DFT results

DFT-PBEsol run on interstitial F at the asymmetric 52.2° grain boundary (3 -4 0)/(2 -11 10) (Σ75) in fcc Cu, site ranked 33 of 62 from the most stable by a learned potential, 1.04 solute atoms per nm² (remark: not checked against measurements; the solute changed the boundary's structure) finished: segregation energy, E_seg = E(segregated) − E(most stable site in bulk Cu) = -0.56 eV